First-principles data

Crystal & Symmetry & System & Functional & Remark & Result \\
\hline
ordered CdTe₀.₅Se₀.₅ & P4̄m2 & sodium interstitial (Naᵢ) & r2SCAN+rVV10 & - & binding energy for single-Na insertion 0.31 eV; voltage for inserting one sodium atom 0.31 V; excess volume of the cell with one added Na atom over the pristine cell 20.4 Å³; change in total cell magnetisation on addition of one sodium atom 0.00 μB \\
ordered Cd₀.₅Zn₀.₅Te & P4̄m2 & sodium interstitial (Naᵢ) & r2SCAN+rVV10 & - & binding energy for single-Na insertion -0.49 eV; voltage for inserting one sodium atom -0.49 V; excess volume of the cell with one added Na atom over the pristine cell 25.4 Å³; change in total cell magnetisation on addition of one sodium atom 0.00 μB \\
Ca₂V₂O₇ (calcium pyrovanadate) & P1̄ & sodium interstitial (Naᵢ) & r2SCAN meta-GGA & - & binding energy for single-Na insertion 0.39 eV; voltage for inserting one sodium atom 0.39 V; excess volume of the cell with one added Na atom over the pristine cell 16.0 Å³; change in total cell magnetisation on addition of one sodium atom 1 μB \\
As1 Fe1 N1 Th1 & P4/nmm & sodium interstitial (Naᵢ) & r2SCAN meta-GGA & may include the filling of a band & binding energy for single-Na insertion -2.92 eV; voltage for inserting one sodium atom -2.92 V \\